First-principles data

When hydrogen interstitial defect at the junction of C49-TiSi₂(021) with silicon (110) (2D concentration of 1.19×10¹⁴ atoms per cm²) is calculated with HSE06 (remark: the contact is strongly strained; an idealized interface; the same calculation in r2SCAN failed its lab check), the ΔE_seg (bulk Si → interface) is -1.81 eV, the impurity segregation energy at the interface with respect to the C49-TiSi₂ bulk is -1.03 eV and the dopant partition energy in C49-TiSi₂ relative to the interior of silicon is -0.78 eV. When a crystalline Ti₃Zr electrode on amorphous HfO₂, with 7 interfacial O atoms per nm² is calculated with r2SCAN (remark: a learned potential made the glass; this method failed its lab check), the EWF is 3.622 eV. When CeO₂(111) (fluorite type) with a Sn(100) overlayer is calculated with r2SCAN+rVV10 with HSE06 band edges, the Ec − EF at the interface is 0.79 eV. When PtCoO₂(11−20) (delafossite type) with an Au(001) overlayer is calculated with r2SCAN+rVV10, the separation work is 1.86 J/m², the work of adhesion Wad (at most 2γ_metal) is 1.86 J/m², the contact angle θ is 70 degrees and the interfacial distance is 2.15 Å. When P4/nmm PaAs2(001) on C2/m Al2O3(100) is calculated with r2SCAN+rVV10 with HSE06 band edges (remark: this method failed a lab check: a barrier's change between two metals on one substrate), the Ec − EF at the interface is 3.53 eV and the EF − Ev at the interface is 3.11 eV. We ran r2SCAN+rVV10 on NaF(001) (rock salt type) with an Al(111) overlayer (remark: this method failed a lab check: a work of adhesion's change between two substrates) and found that its separation work is 0.29 J/m², its work of adhesion Wad (at most 2γ_metal) is 0.29 J/m² and its contact angle θ is 136 degrees. When tetragonal TiAl(001) on a pyrite-type RuSe₂(100) substrate is calculated with r2SCAN+rVV10, the closest atomic contact across the interface is 2.37 Å and the interface dipole (ID) is 0.15 eV. When the trigonal La₂O₂Se(01-11)/hexagonal LaBr₃(10-11) interface is calculated with r2SCAN+rVV10 with HSE06 band edges, the valence band discontinuity ΔEv (positive if higher in La₂O₂Se) is 1.76 eV and the conduction band discontinuity ΔEc (positive if higher in La₂O₂Se) is 0.62 eV. We ran r2SCAN+rVV10 on rhombohedral Sb(0001) on an orthorhombic NbB(001) substrate and found that its ideal work of separation (W_sep) is 1.93 J/m², its closest atomic contact across the interface is 2.35 Å and its work function of Sb minus that of NbB is 0.78 eV. We ran r2SCAN+rVV10 on δ-Ni₂Si(100) on a cubic BAs(110) substrate (remark: this method failed a lab check: work of separation) and found that its ideal work of separation (W_sep) is 2.24 J/m². We ran r2SCAN+rVV10 on antifluorite Ir₂P(110) on a pyrochlore La₂Zr₂O₇(110) substrate and found that its closest atomic contact across the interface is 2.07 Å and its interface dipole (ID) is 1.75 eV. When cubic ZnSe(100) on a tetragonal ZnSnP₂(100) substrate, coincidence cell 2 is calculated with r2SCAN+rVV10, the minimum atom–atom separation across the interface is 2.31 Å. We ran r2SCAN+rVV10 with HSE06 band edges on orthorhombic SrSnO₃(010) covered by cubic ZrIr₃(100) (remark: this method failed a lab check: a barrier's change between two metals on one substrate) and found that its Ec − EF at the interface is 0.60 eV and its EF − Ev at the interface is 2.98 eV. We ran r2SCAN+rVV10 on P6/mmm LaGa2(10-11) on R-3m NaHF2(01-12) (remark: this method failed a lab check: work of separation) and found that its ideal work of separation (W_sep) is 0.47 J/m². When N in place of Si at the interface of SiO2 on Si(001), rough model (1.69×10¹⁴ per cm²) is calculated with HSE06 (remark: another sort of site lies lower; the reference site may not be converged; a lone dopant may differ; an idealized interface; this method failed its lab check), the ΔE_seg (bulk Si → interface) is -1.82 eV. When Pnma Ni2Si(001) on C2/m BaBiO3(111) is calculated with r2SCAN+rVV10 (remark: this method failed a lab check: work of separation), the ideal work of separation (W_sep) is 3.17 J/m². We ran r2SCAN on TiPt8 on InAs(001) and found that its interface energy E_int is 0.32 J/m². We ran r2SCAN with hybrid band edges on a film of amorphous In₀.₆Al₀.₄O₁.₅ on GaN (remark: a learned potential made the glass; this method failed a lab check: barrier for electrons) and found that its ΔEc (In₀.₆Al₀.₄O₁.₅ minus GaN) is -0.474 eV. We ran r2SCAN+rVV10 with HSE06 band edges on BiI3 on In2Se3-oct (remark: this method failed a lab check: barrier for holes) and found that its valence band discontinuity ΔEv (positive if higher in In₂Se₃-oct) is -0.051 eV. When a film of amorphous Ba₂La₂O₅ on GaN is calculated with dielectric-dependent PBE0 (remark: a learned potential made the glass), the computed band gap of the dielectric is 4.245 eV. When Si0.375Ge0.625/Si0.1875Ge0.8125 on Ge(001) is calculated with HSE06 with spin–orbit coupling, the conduction band discontinuity ΔEc (positive if higher in Si₀.₁₈₇₅Ge₀.₈₁₂₅) is 0.208 eV, the valence band discontinuity ΔEv (positive if higher in Si₀.₃₇₅Ge₀.₆₂₅) is -0.103 eV, the computed band gap of Si₀.₃₇₅Ge₀.₆₂₅ is 0.719 eV and the computed band gap of Si₀.₁₈₇₅Ge₀.₈₁₂₅ is 0.824 eV. We ran r2SCAN with hybrid band edges on amorphous Hf0.8Y0.2O1.16N0.5 on monolayer WSe2 (remark: a learned potential made the glass; this method failed its lab check) and found that its ΔEc (Hf₀.₈Y₀.₂O₁.₁₆N₀.₅ minus WSe₂) is 1.687 eV and its ΔEv (barrier for holes from WSe₂ into Hf₀.₈Y₀.₂O₁.₁₆N₀.₅) is 0.821 eV. When Er substituting for Ti at the interface between C49-TiSi₂(010) and Si₀.₅Ge₀.₅(001) (2D concentration of 1.62×10¹⁴ atoms per cm²) is calculated with HSE06 (remark: an idealized interface; the same calculation in r2SCAN failed its lab check), the impurity segregation energy at the interface with respect to the C49-TiSi₂ bulk is -1.10 eV. We ran r2SCAN+rVV10 on monoclinic TaAs₂(20-1) on a SiO₂(001) (I-42d) substrate and found that its closest atomic contact across the interface is 1.86 Å and its interface dipole (ID) is -1.93 eV.